Calculated properties

Calculations on an O atom (bonded to 1 Ga and 2 Zn; 3.36 Å from the defect) at an O vacancy holding two H (charge +2; as one H on metal and a hydroxyl; the missing O was bonded to 2 Ga and 1 Zn; nearest metals Ga at 1.7 Å, Ga at 1.9 Å, In at 4.0 Å, Ga at 4.0 Å and Zn at 4.2 Å) in amorphous InGaZnO4 with a low mass density of 5.24 g cm⁻³ with LAK on r2SCAN geometries (remark: such values missed their lab check; a learned potential made the glass) yield a C_Q (e²qQ/h) of ¹⁷O of 3.91 MHz. Calculations on an O atom (bonded to 1 In, 1 Ga and 1 Zn; 3.12 Å from the defect) at interstitial H (charge +1; as a hydroxyl; nearest metals Zn at 2.3 Å, Ga at 2.4 Å, Ga at 2.7 Å, Zn at 2.9 Å and Zn at 3.1 Å) in amorphous phase of In-Ga-Zn-O with 1:1:2 cation stoichiometry with HSE06 on r2SCAN geometries (remark: such values missed their lab check; a learned potential made the glass; includes a lasting rearrangement of the glass) yield a C_Q (e²qQ/h) of ¹⁷O of 4.35 MHz. Calculations on an O atom (bonded to 4 Zn at 1.93 to 2.04 Å) in amorphous In-Zn oxide (In:Zn = 1:1) (defect-free, quenched sample 3) with r²SCAN (remark: such values missed their lab check; a learned potential made the glass) yield a C_Q (e²qQ/h) of ¹⁷O of 2.43 MHz and an asymmetry parameter η of the electric field gradient tensor of 0.27. With LAK on r2SCAN geometries, we obtain for an O atom (bonded to 1 Ga and 3 Zn; 2.98 Å from the defect) at interstitial H (charge -1; as H on metal; nearest metals Zn at 1.7 Å, In at 2.0 Å, Zn at 2.4 Å, Ga at 3.2 Å and In at 3.2 Å) in amorphous phase of In-Ga-Zn-O with 4:2:3 cation stoichiometry (remark: such values missed their lab check; a learned potential made the glass; usually not the lowest form at this charge) a C_Q (e²qQ/h) of ¹⁷O of -1.49 MHz. Calculations on an O atom (bonded to 1 In and 2 Ga; to 2 In and 2 Ga without the defect; 2.54 Å from the defect) at an O vacancy (charge +2; the missing O was bonded to 4 Ga; nearest metals Ga at 2.1 Å, Ga at 2.1 Å, Ga at 2.1 Å, Ga at 2.2 Å and Ga at 3.3 Å) in amorphous In-Ga mixed oxide with a molar In-to-Ga ratio of 1:2 with HSE06 on r2SCAN geometries (remark: such values missed their lab check; a learned potential made the glass; the sign means little, as η is near 1) yield a C_Q (e²qQ/h) of ¹⁷O of -4.01 MHz. With r2SCAN with semicore states, we obtain for an O atom (bonded to 1 Ga and 3 Zn at 1.87 to 2.26 Å) in amorphous Ga-Zn mixed oxide with a molar Ga-to-Zn ratio of 2:1 (defect-free, melt-quenched sample 1) (remark: such values missed their lab check; a learned potential made the glass) a C_Q (e²qQ/h) of ¹⁷O of -2.71 MHz. Calculations on an O atom (bonded to 2 In and 2 Zn at 1.89 to 2.17 Å) in amorphous phase of In-Ga-Zn-O with 4:1:1 cation stoichiometry (defect-free, melt-quenched sample 1) with r²SCAN (remark: such values missed their lab check; a learned potential made the glass) yield a C_Q (e²qQ/h) of ¹⁷O of 2.46 MHz and an asymmetry parameter η of the electric field gradient tensor of 0.67. With HSE06 on r2SCAN geometries, we obtain for an O atom (bonded to 3 In at 2.08 to 2.25 Å) in amorphous In-Ga-Zn oxide (In:Ga:Zn = 10:1:1) (defect-free, quenched sample 4) (remark: such values missed their lab check; a learned potential made the glass) a C_Q (e²qQ/h) of ¹⁷O of 3.96 MHz. With HSE06 on r2SCAN geometries, we obtain for an O atom (bonded to 4 In; 3.28 Å from the defect) at an O vacancy holding one H (charge +1; as H on metal; the missing O was bonded to 2 In and 2 Zn; nearest metals In at 2.1 Å, Zn at 2.2 Å, Zn at 2.6 Å, In at 2.6 Å and Zn at 3.3 Å) in amorphous In-Zn mixed oxide with a molar In-to-Zn ratio of 2:1 (remark: such values missed their lab check; a learned potential made the glass) a C_Q (e²qQ/h) of ¹⁷O of -2.38 MHz. Calculations on an O atom (bonded to 4 In at 2.10 to 2.31 Å) in amorphous-phase In2O3 (defect-free, melt-quenched sample 3) with r²SCAN (remark: such values missed their lab check; a learned potential made the glass) yield a C_Q (e²qQ/h) of ¹⁷O of 1.52 MHz and an asymmetry parameter η of the electric field gradient tensor of 0.58. Calculations on an O atom (bonded to 3 In and 1 Zn; 2.90 Å from the defect) at interstitial H (charge -1; as a hydroxyl; nearest metals Zn at 2.5 Å, In at 2.7 Å, Zn at 2.7 Å, In at 3.0 Å and Ga at 3.1 Å) in amorphous phase of In-Ga-Zn-O with 2:2:1 cation stoichiometry with HSE06 on r2SCAN geometries (remark: such values missed their lab check; a learned potential made the glass; metals trap two of the electrons, and in HSE06 such forms are almost never as stable as charge +1) yield a C_Q (e²qQ/h) of ¹⁷O of 1.84 MHz. With LAK on r2SCAN geometries, we obtain for an O atom (bonded to 3 Ga; 2.60 Å from the defect) at interstitial H (charge -1; as H on metal; nearest metals Ga at 1.5 Å, Zn at 1.7 Å, Ga at 2.9 Å, Ga at 3.3 Å and Ga at 3.4 Å) in amorphous phase of In-Ga-Zn-O with 1:4:1 cation stoichiometry (remark: such values missed their lab check; a learned potential made the glass; usually not the lowest form at this charge) a C_Q (e²qQ/h) of ¹⁷O of 5.54 MHz.